| Compound | Space group | Case | Method | Remark | Result |
|---|---|---|---|---|---|
| Pb<sub>7</sub>Sn<sub>3</sub> | #12 | - | r2SCAN meta-GGA | - | frequency of the lowest Γ-point optical mode (negative values denote imaginary frequencies) 19.66 cm-1 |
| AuGaSe<sub>2</sub>O<sub>8</sub> | #12 | - | r2SCAN meta-GGA | - | frequency of the lowest Γ-point optical mode (negative values denote imaginary frequencies) -76.91 cm-1; average high-frequency dielectric constant 3.249; n<sub>∞</sub> (orientational average) 1.802 |
| Zn<sub>2</sub>CuAl<sub>3</sub> | #164 | - | HSE06 hybrid DFT | - | frequency of the lowest Γ-point optical mode (negative values denote imaginary frequencies) 50.21 cm-1 |
| AlB<sub>3</sub>SbAs<sub>3</sub> | #6 | - | r2SCAN meta-GGA | - | frequency of the lowest Γ-point optical mode (negative values denote imaginary frequencies) 86.47 cm-1 |
| ordered In<sub>0.75</sub>Al<sub>0.25</sub>Sb | #6 | - | CHGNet 0.3.0 (machine-learned potential) | - | frequency of the lowest Γ-point optical mode (negative values denote imaginary frequencies) 12.65 cm-1 |
| ordered W<sub>0.25</sub>Mo<sub>0.75</sub>Se<sub>2</sub> | #187 | - | HSE06+D3(BJ) | - | frequency of the lowest Γ-point optical mode (negative values denote imaginary frequencies) 23.62 cm-1 |
| Cu<sub>2</sub>P | #225 | - | DFT-LDA | - | frequency of the lowest Γ-point optical mode (negative values denote imaginary frequencies) 161.7 cm-1 |
| europium disilicide | #191 | - | r2SCAN meta-GGA | not the ground state; doubtful: differences from other cells or methods may come from unequal k-meshes, smearings or other settings | frequency of the lowest Γ-point optical mode (negative values denote imaginary frequencies) 35.76 cm-1 |
| Mg<sub>5</sub>S<sub>3</sub>SeTe | #44 | pressurized to 0.5 GPa | DFT (PBEsol) | - | frequency of the lowest Γ-point optical mode (negative values denote imaginary frequencies) 43.57 cm-1; average high-frequency dielectric constant 4.659; n<sub>∞</sub> (orientational average) 2.158 |
| Ir2Al3 | P-3m1 | - | r2SCAN meta-GGA | - | frequency of the lowest Γ-point optical mode (negative values denote imaginary frequencies) 132.7 cm-1 |
| AgZn2InO4 | I-42m | - | SevenNet-0+D3(BJ) (machine-learned potential) | - | frequency of the lowest Γ-point optical mode (negative values denote imaginary frequencies) 52.56 cm-1 |
| ZnN6 | C2 | -2.4% biaxial strain in the (001) plane, other dimensions held | r2SCAN meta-GGA | - | frequency of the lowest Γ-point optical mode (negative values denote imaginary frequencies) 48.98 cm-1; average high-frequency dielectric constant 3.039; n<sub>∞</sub> (orientational average) 1.743 |
| CsIrTe<sub>2</sub> | #166 | +1.5% strain applied along the [0001] axis | r2SCAN meta-GGA | - | frequency of the lowest Γ-point optical mode (negative values denote imaginary frequencies) 47.20 cm-1; average high-frequency dielectric constant 10.76; n<sub>∞</sub> (orientational average) 3.280 |
| δ-Sb<sub>2</sub>Te | - | +0.8% strain applied along the [1-100] axis | r²SCAN+D3(BJ) | - | frequency of the lowest Γ-point optical mode (negative values denote imaginary frequencies) 24.31 cm-1 |
| RbNaCdS<sub>2</sub> | #119 | - | DFT (PBEsol) | - | frequency of the lowest Γ-point optical mode (negative values denote imaginary frequencies) 37.41 cm-1; average high-frequency dielectric constant 4.691; n<sub>∞</sub> (orientational average) 2.166 |
| AgBiS2 | P-4m2 | on the lattice of AgInS2 | r2SCAN meta-GGA | - | frequency of the lowest Γ-point optical mode (negative values denote imaginary frequencies) -69.65 cm-1 |